First-principles data

Calculations on a Ti_Mo-N_S pair in 2H-MoS₂ (P6₃/mmc) (2H polytype, at the measured lattice, charge -1) with r2SCAN (remark: such values missed their lab check, which had only other elements) yield an initial-state Mo 3d core-level binding-energy shift relative to the perfect crystal, averaged over 2 atoms 2.4 Å from the defect center of -0.47 eV, an initial-state S 2p core-level binding energy shift relative to the pristine crystal for an atom 2.4 Å from the defect center of -1.02 eV, an initial-state S 2p core-level binding-energy shift relative to the perfect crystal, averaged over 2 atoms 2.7 Å from the defect center of -0.79 eV, an initial-state S 2p core-level binding-energy shift relative to the perfect crystal, averaged over 2 atoms 3.2 Å from the defect center of -0.84 eV, an initial-state Mo 3d core-level binding-energy shift relative to the perfect crystal, averaged over 2 atoms 3.4 Å from the defect center of -0.48 eV and an initial-state S 2p core-level binding-energy shift relative to the perfect crystal, averaged over 2 atoms 3.4 Å from the defect center of -0.49 eV.